Simulation summary

S segregant at the N-terminated Mo(110)/TiN(111) coincidence interface, solute on the most open Mo site, one per 0.98 nm², 14:13 cell match, 0.8° rotation, TiN strain 0.2% and -2.7%; r2SCAN meta-GGA (remark: not checked against measurements; an idealized interface, with no sites tried inside the TiN); E_seg relative to a substitutional site in bulk Mo (negative if bound): -0.67 eV
W at the Σ3 (111)[1-10] symmetric tilt grain boundary in bcc Mo, one solute atom per 0.69 nm²; RPBE (remark: the same calculation in r2SCAN missed its lab check); impurity segregation energy from substitutional solution in bulk molybdenum, energetically most favourable site (negative if bound): 0.00 eV